Q: What does GGA-PBEsol give for FeCoB in Fmmm?
A: The average volume per atom is 8.5 A^3/atom.

Task: estimate the MS2 result for a (10-10) film of indium arsenide (about 8 Å thick).
Answer: CBM depth below vacuum 4.14 eV